First-principles data

AuNi$_4$Tb (F-43m, cubic) by GGA-PBEsol => average DOS within approximately ±0.4 eV of the Fermi level 1.956 states/eV per atom, spin polarisation in the vicinity of the Fermi level -59.83 %, max. atomic spin moment m$_s$ 6.032 Bohr magnetons
Hf2Zr2NbS10 (P-3m1) by HSE06+D3(BJ) => average DOS within approximately ±0.4 eV of the Fermi level 0.144 states/eV per atom